We ran rVV10 on MoGeO2 (C2/m) (on the lattice of MoSnO2) and found that its electronic DOS in a window of about ±0.4 eV centered on the Fermi energy is 0.540 states/eV per atom, its maximum zone-centre vibrational frequency of the computational cell is 442.1 cm-1 and its highest spin moment of any atom is 1.417 μB. We ran vdW-DF-cx on CV2 (P-3m1, no. 164) and found that its electronic DOS in a window of about ±0.4 eV centered on the Fermi energy is 0.601 states/eV per atom.